Computed values

Task: estimate the DFT-PBE result for In4Pt2Mg (#123).
Answer: volume 20.9 A^3/atom

Task: estimate the r2SCAN+D4 result for LaSbTe (#62).
Answer: ΔHf -1.50 eV/atom

Q: What does r2SCAN+rVV10 give for potassium fluoroselenite (#11)?
A: The volume is 17.6 A^3/atom.

Task: estimate the DFT-HSE06 result for CdTlAsTe3 (#160).
Answer: theoretical band gap 0.48 eV

Task: estimate the r2SCAN+rVV10 result for Hf2Sb3Te (#8).
Answer: width of the spectral range with hyperbolic behavior 0.00 eV, chroma 3, L* colour parameter 75, a* (CIE 1976 L*a*b*) -3, b* (yellowness/blueness) 1 and minimum plasma frequency over polarization directions 2.50 eV

Q: What does DFT-HSE06 give for SnHg2Se4 (#111)?
A: The theoretical band gap is 1.08 eV.

Task: estimate the DFT-r2SCAN result for thallium hafnium chloride (#225).
Answer: magnetization M 0.00 μB per atom

Task: estimate the DFT-HSE06 result for LiKTe (#129).
Answer: theoretical band gap 3.37 eV